Calculated properties

formula & space group & method & result \\
\hline
LuCuO2 & P63/mmc & DFT-r2SCAN & elastic constant C33 327.8 GPa; elastic constant C44 15.50 GPa; ν (Hill average) 0.332 \\
Sc6ZnGeN8 & P-42m & DFT-PBEsol & elastic constant C33 172.0 GPa; elastic constant C44 63.34 GPa; ν (Hill average) 0.368; speed of sound (longitudinal, polycrystalline) 7.186 km s⁻¹; transverse acoustic velocity vT in polycrystalline form 3.286 km s⁻¹; θD^el 463.0 K \\
Hf2 O7 Ra2 Sr1 & #139 & DFT-PBEsol & elastic constant C33 208.9 GPa; elastic constant C44 44.12 GPa; ν (Hill average) 0.279; speed of sound (longitudinal, polycrystalline) 4.930 km s⁻¹; transverse acoustic velocity vT in polycrystalline form 2.728 km s⁻¹; θD^el 360.7 K \\
As2 Cs3 Na2 Rb1 & #156 & SG4 & elastic constant C33 9.85 GPa; elastic constant C44 9.60 GPa; ν (Hill average) 0.236; speed of sound (longitudinal, polycrystalline) 2.385 km s⁻¹; transverse acoustic velocity vT in polycrystalline form 1.402 km s⁻¹; θD^el 137.2 K \\
Ag1 Cu2 In1 S4 & #121 & DFT-PBEsol & elastic constant C33 94.58 GPa; elastic constant C44 23.19 GPa; ν (Hill average) 0.409 \\
S1 Te5 Ti3 & #156 & r2SCAN+rVV10 & elastic constant C33 33.82 GPa; elastic constant C44 12.66 GPa; ν (Hill average) 0.230 \\
C1 Nb1 Sn1 Ta1 & #164 & DFT-PBEsol & elastic constant C33 288.1 GPa; elastic constant C44 111.7 GPa; ν (Hill average) 0.287; speed of sound (longitudinal, polycrystalline) 5.306 km s⁻¹; transverse acoustic velocity vT in polycrystalline form 2.900 km s⁻¹; θD^el 386.4 K \\
KSr4 & R-3m & DFT-PBEsol & elastic constant C33 25.54 GPa; elastic constant C44 4.58 GPa; direction-averaged Drude plasma frequency 2.667 eV; Drude ħω_p (ab-plane component) 2.695 eV; Drude plasma energy ħω_p along the c axis 2.609 eV; product of resistivity and electron mean free path, averaged over directions 29.07 10⁻¹⁶ Ω m² \\
As1 B4 N2 P1 & #160 & DFT-PBEsol & elastic constant C33 561.6 GPa; elastic constant C44 142.4 GPa; ν (Hill average) 0.232; empirically estimated Vickers hardness 20.30 GPa; speed of sound (longitudinal, polycrystalline) 9.775 km s⁻¹; transverse acoustic velocity vT in polycrystalline form 5.775 km s⁻¹ \\
Cd1 Mg2 O4 Zn1 & #115 & DFT-PBEsol & elastic constant C33 138.2 GPa; elastic constant C44 51.86 GPa; ν (Hill average) 0.373; speed of sound (longitudinal, polycrystalline) 5.954 km s⁻¹; transverse acoustic velocity vT in polycrystalline form 2.680 km s⁻¹; θD^el 384.5 K \\
In1 Pt1 Zr1 & #194 & DFT-PBEsol & elastic constant C33 229.7 GPa; elastic constant C44 44.71 GPa; direction-averaged Drude plasma frequency 4.704 eV; Drude ħω_p (ab-plane component) 4.008 eV; Drude plasma energy ħω_p along the c axis 5.853 eV; product of resistivity and electron mean free path, averaged over directions 14.26 10⁻¹⁶ Ω m² \\
Pb1 Si1 Sn1 & #164 & DFT-PBEsol & elastic constant C33 79.38 GPa; elastic constant C44 16.14 GPa; ν (Hill average) 0.356; speed of sound (longitudinal, polycrystalline) 3.068 km s⁻¹; transverse acoustic velocity vT in polycrystalline form 1.451 km s⁻¹; θD^el 154.5 K \\